First-principles data

Sc3As2S (C2/m); r2SCAN+rVV10; calculated density 4.52 g/cc; formation energy ΔEcp relative to the most competing phases -3 meV per atom; cohesive energy Ec 5.46 eV/atom; electronic density of states at the Fermi level N(EF) 0.28 per eV per atom
HoMn6Sn6 (P6/mmm); Meep, on r2SCAN; extinction ratio of the wire grid at 248 nm 28.3 dB; transmission of the wire grid at 248 nm 49 %
Sr3(BO3)2 (R-3c); r2SCAN; calculated density 4.26 g/cc; formation energy ΔEcp relative to the most competing phases -80 meV per atom; cohesive energy Ec 6.26 eV/atom
Bi2FeNaO6 (R3, no. 146); r2SCAN+U; maximum local magnetic moment 3.91 μB; μ_0M_s 0.00 T; energy of the lowest non-ferromagnetic order relative to the ferromagnetic state -51 meV per magnetic atom